{"compound": "Rh₂TlO₄", "space_group": "Pmmn, #59", "method": "DFT (r2SCAN)", "magnetic moment [μB per atom]": 0.00}